First-principles data

MgZr2Rh (P4mm), +1.5% uniaxial strain along [110] by PET-OMAD-S (machine-learned potential) (remark: without LO-TO splitting) -> highest zone-center phonon frequency 303 cm⁻¹
rhombohedral BeHg₂ZnTe₄ (R3m), -1.2% isotropic strain within the (10-10) plane by MACE-MPA-0 (machine-learned potential) (remark: without LO-TO splitting) -> highest zone-center phonon frequency 467 cm⁻¹